DFT results

α-quartz SiO2 (P3221, no. 154), S–Zr defect pair (S_{O}–Zr_{Si}), net spin moment: 0 μB for charge +2, 1 μB for charge +1, metastable defect configuration for charge +2 by r²SCAN (remark: it has rearranged away from the named sites; from an extrapolated curve; such values missed their lab check) → relaxation energy in charge state +2, from the equilibrium geometry of charge state +1 1.62 eV
HfZrO4 (Pc), Al on Zr's site next to Y on Zr's site, polar orthorhombic phase, Hf and Zr in alternate (001) planes, charge -1, spin 1/2, about C1 symmetry, nucleus: O with 1 Hf at 2.05 Å, 1 Zr at 2.12 Å and 1 Y at 2.14 Å, 2.93 Å from the atom with the most spin by DD-PBE0 on HSE06 geometries (remark: this charge is never the stable one) → a_iso(¹⁷O) -3.74 MHz, ¹⁷O dipolar hyperfine coupling T (A∥ = a_iso + 2T) -3.89 MHz, CQ(¹⁷O) 1.47 MHz, site spin magnetisation (Voronoi-cell integration) 0.021 electrons